Calculations on a surface N atom (bonded to 3 Al, and to Mo of the adsorbate; level with the adsorbate-free surface's top heavy atom) beside reacted MoF6 (split into F4Mo (on Al and N) and 2 × F (on Al)) on bare AlN(10-10) (coverage 1.08 per nm²) with r2SCAN+rVV10 (remark: other products may be lower) yield a minimum bond distance r_min(N–Al) of 1.90 Å, a maximum bond distance r_max(N–Al) of 2.01 Å and a N–Mo bond length to the adsorbate of 1.94 Å.